Simulation summary

Mo3 Ta1 V4 [P4/mmm] was studied in optB88-vdW, where its density of states N(E) averaged over approximately EF ± 0.2 eV equals 1.056 states/eV per atom.
Na2Li2Cl3Br [P4/mmm] was studied in HSE, where its calculated bandgap equals 6.6 eV.
Ag2 Ba1 S4 Sn1 [I222] was studied in B1WC, where its calculated direct band gap equals 2.161 eV.
Within MACE-MPA-0 (machine-learned potential), Mg3 S2 Se2 Te2 Zn3 [C2] is found to have a formation enthalpy of -0.9 eV atom⁻¹.
Al1 In1 Li2 Se4 [I-4] was studied in r²SCAN, where its me* equals 0.30 m_e.
B3 V1 [R-3m] was studied in r²SCAN, where its ab-plane electron-phonon resistivity at 300 K equals 35.95 uOhm cm, its phonon-limited resistivity along the c axis at 300 K equals 36.40 uOhm cm, its EPC constant λ equals 0.570 and its mean free path of electrons at 300 K equals 4.736 nm.
Within AM05, Fe4 Ta1 Ti1 [F-43m] (in the unit cell of HfTiFe4) is found to have a total magnetic moment per atom of 1.0 Bohr magnetons per atom.
Within GGA-PBEsol, Hg3ZnSe2Te2 [R3m] is found to have a lowest zone-center optical phonon frequency (negative if imaginary) of 19.40 cm-1.